First-principles data

According to DFT (r2SCAN), an O atom (bonded to 1 In, 1 Ga and 2 Zn; 3.48 Å from the defect) at interstitial H (charge +1; as a hydroxyl; nearest metals Ga at 2.5 Å, In at 2.7 Å, Zn at 3.0 Å, In at 3.2 Å and Ga at 3.6 Å) in amorphous InGaZnO4 quenched at 270 K/ps (remark: not checked against measurements; a learned potential made the glass; without the cell's charged background, about 0.2 eV higher per unit of positive charge; with the core hole its sign may differ) has an initial-state O 1s binding-energy shift (relative to its element's mean in the defect-free film) of 0.36 eV and an initial-state O 1s binding-energy shift (relative to the same atom without the defect) of 0.15 eV.

According to DFT (r2SCAN), an O atom (bonded to 4 In; 2.29 Å from the defect) at an O vacancy (charge +2; the missing O was bonded to 3 In and 1 Zn; nearest metals Zn at 1.9 Å, In at 2.3 Å, In at 2.4 Å, In at 2.6 Å and In at 3.4 Å) in amorphous indium gallium zinc oxide with an atomic ratio of In:Ga:Zn = 3:1:2 (remark: not checked against measurements; a learned potential made the glass; includes a lasting rearrangement of the glass; without the cell's charged background, about 0.2 eV higher per unit of positive charge; with the core hole its sign may differ) has an initial-state O 1s binding-energy shift (relative to its element's mean in the defect-free film) of 0.43 eV and an initial-state O 1s binding-energy shift (relative to the same atom without the defect) of 0.14 eV.